| Compound | Case | Functional | Remark | Result |
|---|---|---|---|---|
| bare Mo(110) slab | reaction HexSH → C6H13* + S* + H* (in which further bonds part too; HexSH = hexanethiol), supercell area of 1.12 nm² | RPBE//r2SCAN+rVV10 | not checked against measurements; other bonds change too | reaction energy with the products still adsorbed, referenced to the separated reactants -3.03 eV |
| acac* + CH3OH* → Hacac* + CH3O* on Ru(10-11) | Hacac: acetylacetone (enol), acac: acetylacetonate | optB88-vdW//rev-vdW-DF2 | not checked against measurements | ΔE of reaction with adsorbates at infinite separation -0.11 eV |